First-principles data

Within DFT (r2SCAN), As incorporated on the Si sublattice in Zr<sub>2</sub>Rh<sub>3</sub>Si in No. 166 (1 of 4 replaced) is found to have a unit-cell parameter a of 5.321 Å, a cell length c of 11.73 Å, an average bond length at the dopant site (6 nearest neighbors) of 2.542 Å and a change in average atomic volume of 0.661 %.
Within DFT (r2SCAN), Se incorporated on the Te sublattice (next to 2 In, 1 La and 3 Sr) in Sr<sub>2</sub>LaInTe<sub>4</sub> in No. 10 (1 of 16 replaced) is found to have an energy of substitution of -0.5 eV.
Within hybrid DFT (HSE06), a (10-10)-oriented surface of Sc<sub>3</sub>Ga<sub>4</sub>Ge<sub>2</sub> in No. 189 (t<sub>film</sub> = 5.9 Å) is found to have a vacuum work function of 3.5 eV.
Within SOGGA, a (10-10)-oriented surface of LaScNi<sub>2</sub>Ga<sub>2</sub> in No. 164 (t<sub>film</sub> = 14.7 Å) (remark: doubtful: the cells may differ in a second way, such as a distortion that only some of them made, so their differences needn't come from the stated change) is found to have a vacuum work function of 3.6 eV.